Computed values

4H-SiC, hydrogen–phosphorus complex (Hᵢ–P_Si), 4H polytype, charge +1, spin 1/2, on the hexagonal site of Si, about C3v symmetry, nucleus: C with 1 P at 1.77 Å and 3 Si at 1.92 to 1.93 Å, 1.77 Å from the atom with the most spin, mean of 3 alike by HSE06 (remark: this charge is never the stable one) => ¹³C hyperfine A-tensor eigenvalue closest to zero 9.31 MHz, principal ¹³C hyperfine coupling constant of intermediate magnitude 9.71 MHz, A(¹³C) principal value (largest in magnitude) 24.4 MHz, core polarisation term of the ¹³C isotropic HFCC -3.04 MHz